With r²SCAN, we obtain for rhombohedral Y2N (yttrium nitride) (R-3m) a formation energy per atom of -1.2 eV atom⁻¹. With r²SCAN+rVV10, we obtain for α-diplatinum silicide a formation energy per atom of -0.8 eV atom⁻¹. Experimentally, it has a formation enthalpy of -213.4 kJ/mol. Calculations on triclinic Zr15NbO32 (zirconium niobium oxide) (P1) with r²SCAN yield a formation energy per atom of -3.7 eV atom⁻¹. With r²SCAN+rVV10, we obtain for HfWO4 (P2/c) a formation energy per atom of -2.8 eV atom⁻¹. Calculations on tetragonal AgCuCdSnSe4 (I-4) with HSE06 yield a formation energy per atom of -0.5 eV atom⁻¹. Calculations on rhombohedral Pd-Au compound PdAu4 (R-3m) with r²SCAN yield a formation energy per atom of 0.0 eV atom⁻¹. With r²SCAN, we obtain for hexagonal Ba3Fe2WO9 (barium iron tungsten oxide) (P6_3mc) a formation energy per atom of -2.6 eV atom⁻¹. Calculations on tetragonal SrIr4B4 (strontium iridium boride) (P4_2/n) with r²SCAN yield a formation energy per atom of -0.5 eV atom⁻¹. Calculations on monoclinic Ca8Mg8SbO4(AsO4)7F8 (C2) with r²SCANh yield a formation energy per atom of -2.7 eV atom⁻¹. Calculations on monoclinic Fe7Re(PO4)8 (Pm) with r²SCAN+U yield a formation energy per atom of -2.2 eV atom⁻¹. With r²SCAN, we obtain for Li12Pa3NbSe16 (C2) a formation energy per atom of -1.4 eV atom⁻¹. With r²SCAN, we obtain for orthorhombic Hf3Ni4Ge4 (hafnium nickel germanide) (Immm) a formation energy per atom of -0.7 eV atom⁻¹. With HSE06, we obtain for FeIrO4 (I41md) a formation energy per atom of -1.1 eV atom⁻¹. Calculations on tetragonal In4As3S (I-42m) with r²SCAN+rVV10 yield a formation energy per atom of -0.3 eV atom⁻¹. Calculations on Zr6P2O (C2/m) with r²SCAN yield a formation energy per atom of -1.4 eV atom⁻¹. Calculations on tetragonal ZrAl2Ge (zirconium aluminum germanide) (P4/mmm) with r²SCAN yield a formation energy per atom of -0.4 eV atom⁻¹.